substitutional W on an Zn site with added H near the amorphous Al<sub>2</sub>O<sub>3</sub>/amorphous InGaZn<sub>4</sub>O<sub>7</sub> interface (0.0 angstroms inside the Al<sub>2</sub>O<sub>3</sub> (amorphous) from interface 1) was studied in r2SCAN (remark: one site in one model; shallow levels aren't counted; the passivant doesn't stay bonded at the defect; its depth differs with its charge), where its stable charge with the Fermi level at the VBM of amorphous InGaZn4O7 equals 5 e and its stable charge with the Fermi level at the CBM of amorphous InGaZn4O7 equals 4 e.